DFT results

At the RPBE level, Al diffusion along the Si-terminated 3C-SiC(111)/Ir(111) coincidence interface (surface cell ratio 4:3, misorientation 30°, ε1 = 1.9% and ε2 = 1.9% in SiC) (remark: the same calculation in r2SCAN missed its lab check; an idealized interface) shows an energy penalty for substitutional occupancy by Al relative to its most stable state there of 0.00 eV and an energy difference between the substitutional Al–vacancy pair on Ir sites and the most stable state of Al there of 1.12 eV.
At the GGA-PBEsol level, Al transport along the coincidence interface of Cu(111) with W(110) (10:8 coincidence cell, rotation angle 5.3°, W strained by -0.3% and -2.3%) (remark: the same calculation in r2SCAN missed its lab check; an idealized interface) shows an energy penalty for substitutional occupancy by Al relative to its most stable state there of 0.00 eV and an energy difference between the substitutional Al–vacancy pair on Cu sites and the most stable state of Al there of 0.92 eV.
According to RPBE, Al transport along the coincidence interface of Cu(111) with Mo(110) (10:8 coincidence cell, rotation angle 5.3°, Mo strained by 0.3% and -1.7%) (remark: the same calculation in r2SCAN missed its lab check; an idealized interface) has an energy penalty for substitutional occupancy by Al relative to its most stable state there of 0.00 eV and an energy difference between the substitutional Al–vacancy pair on Cu sites and the most stable state of Al there of 0.92 eV.
At the GGA-PBEsol level, Al diffusion along the Σ5 (001) twist grain boundary in fcc Rh (remark: the same calculation in r2SCAN missed its lab check) shows an energy penalty for substitutional occupancy by Al relative to its most stable state there of 0.00 eV, an energy difference between the substitutional Al–vacancy pair on Rh sites and the most stable state of Al there of 1.21 eV and an Al interstitial(cy) energy relative to the Al ground-state configuration there of 1.41 eV.